Calculated properties

InGa3Al2As6 (Pm), neutral Ga vacancy (site 2 of 3), 48-atom cell, from the pure elements / LDA (remark: doubtful: it includes the strain energy of another functional's geometry) / formation enthalpy: 3.6 eV
tetragonal Zn3Pt4Ta (P4/mmm), neutral missing Pt atom (next to 4 Pt, 4 Ta and 4 Zn), relative to the pure elements, supercell of 32 atoms / HSE (remark: doubtful: it includes the strain energy of another functional's geometry) / formation enthalpy: 2.9 eV
NiSe2V2O10 (P-1), neutral Se vacancy, 30-atom cell, from the pure elements / OFR2 (remark: doubtful: it includes the strain energy of another functional's geometry) / formation enthalpy: 4.2 eV
monoclinic Pb2UTeO8 (P2_1/c), neutral missing Pb atom, relative to the pure elements, supercell of 24 atoms / GGA-PBEsol / formation enthalpy: 4.9 eV
tetragonal Ta2HfSi2 (P4/mbm), neutral missing Si atom, relative to the pure elements, supercell of 40 atoms / r²SCAN / formation enthalpy: 2.7 eV
Mg5Zn (P4/mmm), neutral O interstitial, 54-atom cell, Zn-rich / LDA (remark: doubtful: it includes the strain energy of another functional's geometry) / formation enthalpy: -4.2 eV
tetragonal Ru2NbZr (P4/mmm), neutral antisite Nb on the Zr sublattice, relative to the pure elements, supercell of 32 atoms / r2SCAN+SOC (remark: doubtful: it includes the strain energy of another functional's geometry) / formation enthalpy: 1.0 eV
tetragonal Pt4La2GeSi3 (P-4m2), neutral N interstitial, relative to the pure elements, supercell of 30 atoms / r²SCAN / formation enthalpy: 0.4 eV
orthorhombic TaLu2YO7 (Cmcm), neutral antisite Lu on the Y sublattice, relative to the pure elements, supercell of 44 atoms / GGA-PBEsol / formation enthalpy: 0.5 eV
rhombohedral Al3InZn2O8 (R-3m), neutral antisite Zn on the Al sublattice, relative to the pure elements, supercell of 28 atoms / GGA-PBEsol / formation enthalpy: 5.8 eV
cubic Cu4IrHf (F-43m), neutral H interstitial, relative to the pure elements, supercell of 24 atoms / GGA-PBEsol / formation enthalpy: -0.1 eV
tetragonal ZnSrSbF (P4/nmm), neutral O interstitial, relative to the pure elements, supercell of 32 atoms / r2SCAN+rVV10 (remark: doubtful: it includes the strain energy of another functional's geometry) / formation enthalpy: -2.2 eV
cubic ZnAuPdSc (F-43m), neutral antisite Pd on the Zn sublattice, relative to the pure elements, supercell of 32 atoms / MACE-MPA-0 (machine-learned potential) / formation enthalpy: -0.1 eV
rhombohedral ordered In0.6Ga0.4N (R3m), neutral N self-interstitial, relative to the pure elements, supercell of 30 atoms / HSE (remark: doubtful: it includes the strain energy of another functional's geometry) / formation enthalpy: 3.4 eV
trigonal Pt2TaS3Se3 (P3m1), neutral missing S atom (site 2 of 3), relative to the pure elements, supercell of 36 atoms / r2SCAN+rVV10 / formation enthalpy: 2.1 eV
hexagonal In2PtHf6 (P-62m), neutral antisite Hf on the In sublattice, relative to the pure elements, supercell of 27 atoms / GGA-PBEsol / formation enthalpy: 0.7 eV
rhombohedral AlGa4In2As7 (R3m), neutral antisite Al on the Ga sublattice (site 1 of 4), relative to the pure elements, supercell of 56 atoms / MACE-MPA-0 (machine-learned potential) / formation enthalpy: -0.3 eV
tetragonal ZrCaLi2As4 (P4mm), neutral antisite As on the Li sublattice, relative to the pure elements, supercell of 32 atoms / PET-OMat-S (machine-learned potential) / formation enthalpy: 1.4 eV
Rb2FeI4 (P21), neutral Rb vacancy (7-fold site), 28-atom cell, from the pure elements / GGA-PBEsol / formation enthalpy: 2.4 eV
In3Ga3P2As4 (P1), neutral As vacancy (site 3 of 4), 24-atom cell, from the pure elements / r2SCAN-L (remark: doubtful: it includes the strain energy of another functional's geometry) / formation enthalpy: 2.1 eV
tetragonal Co3MoSi5 (I-4m2), neutral antisite Mo on the Si sublattice (site 3 of 3), relative to the pure elements, supercell of 36 atoms / SevenNet-l3i5 (machine-learned potential) / formation enthalpy: 0.9 eV
Y2CoNiB2N2 (P-4m2), neutral Ni vacancy, 32-atom cell, from the pure elements / LDA (remark: doubtful: it includes the strain energy of another functional's geometry) / formation enthalpy: 3.1 eV
orthorhombic ordered In0.2Ga0.8N (Imm2), neutral missing N atom (next to 2 Ga and 2 In), relative to the pure elements, supercell of 30 atoms / PET-OMat-S+D3(BJ) (machine-learned potential) / formation enthalpy: 1.7 eV
La8SbP3Te4 (R-3m), neutral Te vacancy (site 2 of 2), 32-atom cell, from the pure elements / r²SCAN / formation enthalpy: 4.5 eV